formula	method	remark	result
adsorbed S monomer on ML 1T-PtSe2	transition-state theory on PBEsol	the same calculation in r2SCAN+rVV10 missed its lab check on barriers; the prefactor is assumed, and may be tenfold off	single-path hopping rate in the most favourable direction at 25 °C 14 s⁻¹; single-path hopping rate in the most favourable direction at 100 °C 3800 s⁻¹; single-path hopping rate in the most favourable direction at 250 °C 2.5e+06 s⁻¹; single-path hopping rate in the most favourable direction at 400 °C 9.7e+07 s⁻¹
one Ni atom adsorbed on the Ta(110) slab with an applied equibiaxial tensile strain of 1.5%	transition-state theory on PBEsol with r2SCAN+rVV10's prefactor	not checked against measurements	single-path hopping rate in the most favourable direction at 25 °C 1800 s⁻¹; single-path hopping rate in the most favourable direction at 100 °C 110000 s⁻¹; single-path hopping rate in the most favourable direction at 250 °C 1.3e+07 s⁻¹; single-path hopping rate in the most favourable direction at 400 °C 1.8e+08 s⁻¹
a single W adatom on Cu(100) with Ag in a quarter of its top layer	transition-state theory on RPBE with r2SCAN+rVV10's prefactor	not checked against measurements; the adatom is metastable, as it's lower once it enters or rearranges the surface; the added element's arrangement is assumed	single-path hopping rate in the most favourable direction at 25 °C 130 s⁻¹; single-path hopping rate in the most favourable direction at 100 °C 16000 s⁻¹; single-path hopping rate in the most favourable direction at 250 °C 3.8e+06 s⁻¹; single-path hopping rate in the most favourable direction at 400 °C 8.1e+07 s⁻¹
one Al atom adsorbed on the Ir(111) slab with an applied equibiaxial tensile strain of 3%	transition-state theory on RPBE with r2SCAN+rVV10's prefactor	not checked against measurements	single-path hopping rate in the most favourable direction at 25 °C 2e+07 s⁻¹; single-path hopping rate in the most favourable direction at 100 °C 2.5e+08 s⁻¹; single-path hopping rate in the most favourable direction at 250 °C 4.3e+09 s⁻¹; single-path hopping rate in the most favourable direction at 400 °C 2.1e+10 s⁻¹
H/W(100) (single adatom)	transition-state theory on RPBE with r2SCAN+rVV10's prefactor	the same calculation in r2SCAN+rVV10 missed its lab check on barriers	single-path hopping rate in the most favourable direction at 25 °C 7.4e+06 s⁻¹; single-path hopping rate in the most favourable direction at 100 °C 1.5e+08 s⁻¹; single-path hopping rate in the most favourable direction at 250 °C 4.9e+09 s⁻¹; single-path hopping rate in the most favourable direction at 400 °C 3.4e+10 s⁻¹
Ni/Au(111) (single adatom)	transition-state theory on r2SCAN+rVV10	this method missed its lab check on barriers; only a scale, as the barrier is under 3 kT	single-path hopping rate in the most favourable direction at 250 °C 2.9e+11 s⁻¹; single-path hopping rate in the most favourable direction at 400 °C 4.9e+11 s⁻¹
a single Mn adatom on Al(100)	transition-state theory on RPBE with r2SCAN+rVV10's prefactor	the same calculation in r2SCAN+rVV10 missed its lab check on barriers	single-path hopping rate in the most favourable direction at 25 °C 0.024 s⁻¹; single-path hopping rate in the most favourable direction at 100 °C 19 s⁻¹; single-path hopping rate in the most favourable direction at 250 °C 38000 s⁻¹; single-path hopping rate in the most favourable direction at 400 °C 2.5e+06 s⁻¹
single Hf adatom on θ-TaN(0001), with a full layer of NH in the places of the next N	transition-state theory on r2SCAN+rVV10	this method missed its lab check on barriers; it has partly or wholly broken a bond of the surface; the program warned about an electronic state; the slab's magnetism may be an artefact; an idealized termination; the prefactor is assumed, and may be tenfold off	single-path hopping rate in the most favourable direction at 25 °C 4.5e-18 s⁻¹; single-path hopping rate in the most favourable direction at 100 °C 6.4e-12 s⁻¹; single-path hopping rate in the most favourable direction at 250 °C 7.3e-05 s⁻¹; single-path hopping rate in the most favourable direction at 400 °C 0.63 s⁻¹
a single Pb adatom on Ag(111)	transition-state theory on r2SCAN+rVV10	this method missed its lab check on barriers; only a scale, as the barrier is under 3 kT	single-path hopping rate in the most favourable direction at 25 °C 1.2e+11 s⁻¹; single-path hopping rate in the most favourable direction at 100 °C 1.8e+11 s⁻¹; single-path hopping rate in the most favourable direction at 250 °C 2.8e+11 s⁻¹; single-path hopping rate in the most favourable direction at 400 °C 3.5e+11 s⁻¹
Hf adatom on bare RuAl(110)	transition-state theory on rev-vdW-DF2	the same calculation in r2SCAN+rVV10 missed its lab check on barriers	single-path hopping rate in the most favourable direction at 25 °C 8.6e-12 s⁻¹; single-path hopping rate in the most favourable direction at 100 °C 4.5e-07 s⁻¹; single-path hopping rate in the most favourable direction at 250 °C 0.11 s⁻¹; single-path hopping rate in the most favourable direction at 400 °C 100 s⁻¹
a single Cl adatom on Pd(111)	transition-state theory on RPBE with PBEsol's prefactor	the same calculation in r2SCAN+rVV10 missed its lab check on barriers; the slab's magnetism may be an artefact; only a scale, as the barrier is under 3 kT	single-path hopping rate in the most favourable direction at 250 °C 1.8e+11 s⁻¹; single-path hopping rate in the most favourable direction at 400 °C 3.5e+11 s⁻¹
adsorbed Al monomer on ML 1T-SnS2	transition-state theory on r2SCAN+rVV10	this method missed its lab check on barriers; a lower route may have been missed; may depend on the cell and k-mesh	single-path hopping rate in the most favourable direction at 25 °C 4.8e-13 s⁻¹; single-path hopping rate in the most favourable direction at 100 °C 7.2e-08 s⁻¹; single-path hopping rate in the most favourable direction at 250 °C 0.058 s⁻¹; single-path hopping rate in the most favourable direction at 400 °C 110 s⁻¹
isolated W adatom on Ti(0001) under 3% biaxial compressive strain	transition-state theory on RPBE	not checked against measurements; functionals disagree on its spin; the clean slab's structure differs between functionals; the prefactor is assumed, and may be tenfold off; only a scale, as the barrier is under 3 kT	single-path hopping rate in the most favourable direction at 400 °C 7.7e+11 s⁻¹
isolated Ag adatom on Rh(111) under 1.5% biaxial compressive strain	transition-state theory on r2SCAN+rVV10 with PBEsol's prefactor	not checked against measurements; the slab's magnetism may be an artefact	single-path hopping rate in the most favourable direction at 25 °C 5.7e+10 s⁻¹
a single Ga adatom on Si(100)-(2×1), with one H on each dimer atom	transition-state theory on HSE06//r2SCAN+rVV10 with r2SCAN+rVV10's prefactor	the same calculation in r2SCAN+rVV10 missed its lab check on barriers	single-path hopping rate in the most favourable direction at 25 °C 2.4e+10 s⁻¹; single-path hopping rate in the most favourable direction at 100 °C 5.8e+10 s⁻¹
V/Ru(0001) (single adatom)	transition-state theory on PBEsol with r2SCAN+rVV10's prefactor	the same calculation in r2SCAN+rVV10 missed its lab check on barriers	single-path hopping rate in the most favourable direction at 25 °C 53000 s⁻¹; single-path hopping rate in the most favourable direction at 100 °C 2.1e+06 s⁻¹; single-path hopping rate in the most favourable direction at 250 °C 1.5e+08 s⁻¹; single-path hopping rate in the most favourable direction at 400 °C 1.5e+09 s⁻¹